Calculated properties

YNi₄Si (space group #65)
functional: r2SCAN meta-GGA
maximum phonon energy: 50 meV

ordered In₀.₂₅Al₀.₇₅As (space group #215), holes
functional: PBEsol on HSE06 bands + spin-orbit coupling
maximum phonon energy: 47 meV